Computed values

Task: estimate the PBEsol on HSE06 geometries result for a substitutional platinum impurity at the gallium site in hexagonal GaN (charge +1, spin 1, about Cs symmetry, nucleus: Ga with 4 N at 1.94 to 1.95 Å, 3.28 Å from the atom with the most spin, mean of 2 alike) (remark: the ground state is unsure; rough, as it's sensitive to the k-mesh; the isotropic part lacks core polarization).
Answer: ⁶⁹Ga isotropic hyperfine coupling -2.05 MHz and Ga-69 dipolar hyperfine constant A_dip (A∥ = A_iso + 2A_dip) 1.40 MHz